crystal  space group  system  functional  DOS near E$_{F}$ (about ±0.4 eV) [states/eV per atom]
Ca2RhZn3  R-3m  neutral Rh vacancy, 24-atom cell  r2SCAN  0.529
WTiMo₂Se₈  Imm2, #44  neutral molybdenum-on-selenium antisite defect (Mo_Se) (site 4 of 4), periodic cell with 24 atoms  rVV10  0.210